Calculated properties

r²SCAN+rVV10 predicts that Gd$_2$AlSiI$_2$ (P3m1) has a cell volume per atom of 28.7 A^3/atom.